DFT results

We ran DFT (r2SCAN) on Mg2CdZn2O5 in No. 160 and found that its volumetric mass density is 4.891 g/cc, its mean distance to the closest neighbouring atom is 1.983 Å, its cell length a is 3.286 Å, its cell parameter along the c axis is 40.49 Å and its mean distance between the oxygen site and the 4 closest atoms is 2.020 Å.

When RuPt in No. 221 is calculated with DFT (r2SCAN), the volumetric mass density is 16.62 g/cc, the mean distance to the closest neighbouring atom is 2.679 Å, the cell length a is 3.093 Å and the mean distance between the platinum site and the 8 closest atoms is 2.679 Å.

We ran DFT (PBEsol) on VAu in No. 51 and found that its volumetric mass density is 13.92 g/cc, its mean distance to the closest neighbouring atom is 2.699 Å, its cell length a is 4.439 Å, its b is 2.700 Å, its cell parameter along the c axis is 4.936 Å and its mean distance between the gold site and the 12 closest atoms is 2.763 Å.

When NbWAu8 in Cmmm is calculated with DFT (r2SCAN), the volumetric mass density is 17.83 g/cc, the mean distance to the closest neighbouring atom is 2.862 Å, the cell length a is 4.071 Å, the b is 20.80 Å, the cell parameter along the c axis is 4.073 Å and the mean distance between the niobium site and the 12 closest atoms is 2.860 Å.

We ran DFT (r2SCAN) on ScPd2CuGa2 in No. 164 and found that its volumetric mass density is 8.215 g/cc, its mean distance to the closest neighbouring atom is 2.613 Å, its cell length a is 4.328 Å, its cell parameter along the c axis is 5.743 Å and its mean distance between the copper site and the 14 closest atoms is 2.823 Å.

When Be2Si2PBi3 in No. 5 is calculated with hybrid DFT (HSE06), the volumetric mass density is 6.370 g/cc, the mean distance to the closest neighbouring atom is 2.334 Å, the cell length a is 12.82 Å, the b is 5.783 Å, the cell parameter along the c axis is 5.744 Å and the conventional unit cell angle β is 116.3 °.

When NaCl2F in No. 123 is calculated with DFT (r2SCAN), the volumetric mass density is 2.314 g/cc, the mean distance to the closest neighbouring atom is 2.216 Å, the cell length a is 3.394 Å, the cell parameter along the c axis is 7.032 Å and the mean distance between the sodium site and the 4 closest atoms is 2.400 Å.

We ran DFT (r2SCAN) on Ca3PbO5 in No. 215 and found that its volumetric mass density is 4.606 g/cc, its mean distance to the closest neighbouring atom is 2.211 Å, its cell length a is 5.276 Å and its mean distance between the lead site and the 4 closest atoms is 2.053 Å.